Calculated properties

SeTe₂Zn₃ in Pmm2 | HSE06 | calculated largest gap near EF: 1.895 eV | calculated HOMO-LUMO gap: 1.895 eV
Cd₃Hg₂S₇Zn₂ in Cm, Hg-site Bi (site 1 of 2), on 1 of 6 sublattice sites | r²SCAN | calculated largest gap near EF: 0.962 eV | calculated HOMO-LUMO gap: 0.000 eV
Al₆AsN₂P₃ in Cm | HSE06 | calculated largest gap near EF: 1.396 eV | calculated HOMO-LUMO gap: 1.396 eV
BrINbSe₂ in P1̄ | r²SCANh | calculated largest gap near EF: 1.770 eV | calculated HOMO-LUMO gap: 1.770 eV
Cs₂PtSSe in Imm2, Cs-site Rb, doped with 12.5% rubidium | r²SCAN | calculated largest gap near EF: 1.374 eV | calculated HOMO-LUMO gap: 1.374 eV
monoclinic manganese metagermanate, Ge-site Ga, on 1 of 8 sublattice sites | B3LYP (remark: not the ground state) | calculated largest gap near EF: 1.054 eV | calculated HOMO-LUMO gap: 1.051 eV | M_tot per cell: 39 μ_B | maximum local spin moment: 4.385 μ_B
AsGaNa in C2/m, neutral Ga monovacancy, supercell of 36 atoms | HSE06 (remark: doubtful: the moment doesn't fit the electron count, so bands are partly filled on this k-mesh) | calculated largest gap near EF: 0.573 eV | calculated HOMO-LUMO gap: 0.000 eV | M_tot per cell: 0.750 μ_B | maximum local spin moment: 0.111 μ_B
Ga₇Te₁₀ in R32, Te-site Ti (site 4 of 5), on 1 of 20 sublattice sites | HISS | calculated largest gap near EF: 1.277 eV | calculated HOMO-LUMO gap: 1.277 eV
MnO₄U in Imma | PBE0 (remark: doubtful) | calculated largest gap near EF: 1.777 eV
AsCl₆K₂Tl in R3, neutral Tl on the K site (site 1 of 2), supercell of 30 atoms | DD-r²SCANH | calculated largest gap near EF: 3.748 eV | calculated HOMO-LUMO gap: 3.748 eV
Cl₆IrKNi in P312 | HLE16 (remark: doubtful: the result may have an error that comes from the set-up or the analysis) | calculated largest gap near EF: 1.129 eV
BaSi4O9 in P-6c2, Ge substituting for Si (6-fold site), 1 in 8 | HSE06 | calculated largest gap near EF: 6.098 eV | calculated HOMO-LUMO gap: 6.098 eV
ordered Hf₀.₈Zr₀.₂Se₁.₆Te₀.₄, neutral Se monovacancy (site 8 of 8) in a sheet, supercell of 30 atoms | HSE06 | calculated largest gap near EF: 0.533 eV | calculated HOMO-LUMO gap: 0.000 eV
chalcopyrite-type zinc silicon phosphide | HSE06 | calculated largest gap near EF: 2.007 eV | calculated HOMO-LUMO gap: 2.007 eV [expt.: band gap 2.07 eV (chalcopyrite, 298 K, pseudodirect, possibly indirect)]
CdPb₃Se₆Sn₂ in P1, neutral Cd on the Pb site (site 3 of 3), supercell of 24 atoms | HSE06 | calculated largest gap near EF: 0.884 eV | calculated HOMO-LUMO gap: 0.884 eV
HfZrS2Se2 in P3m1, I substituting for Se (site 4 of 4), 1 in 16 | HSE06+D3(BJ) | calculated largest gap near EF: 1.051 eV | calculated HOMO-LUMO gap: 0.000 eV